Simulation summary

Experimentally, Sr2Nb2O7 (Cmc21) has a band gap of 3.9 eV (layered perovskite). HSE gives Sr2Nb2O7 (Cmc21) a calculated band gap Eg of 4.17 eV.
PET-OMat-S (machine-learned potential) gives a neutral vacancy on the Ga sublattice (V_Ga) in MgPt2Ga (I4/mmm) (32-atom supercell, referenced to the pure elements) an energy of formation of 1.10 eV.
N12 predicts that the (100) face of Sc4RuCo (I422) (film 9.4 angstroms in thickness) (remark: doubtful: it includes the strain energy of another functional's geometry) has a surface energy σ of 1.40 J/m^2.
HSE gives NaMg2AlS4 (I-42m) a volume per atom of 22.7 A^3/atom.
r²SCAN gives a (001) film of InI2 (~11 Å thick, outermost I replaced by Br) an electron affinity of 4.00 eV.
revM06 gives Ge2Si (Cm) a calculated largest energy gap near the Fermi level of 2.076 eV and a calculated energy of the lowest unoccupied state relative to the highest occupied state of 2.076 eV.
HSE predicts that the (110) face of MoNiAu2 (P4mm) (film 7.8 angstroms in thickness) has a vacuum work function of 4.60 eV.
r²SCAN+SOC predicts that NbWMo14 (P4/mmm) has a DOS within ~0.4 eV of EF of 0.542 states/eV per atom.